DFT (PBEsol) gives ordered RbI1.75Cl0.25 (Amm2) (remark: doubtful: the cell and its end members may not have kept one structure) an alloy formation enthalpy from the I4/mmm parent compounds RbCl2 and RbI2 of 16.98 meV atom⁻¹.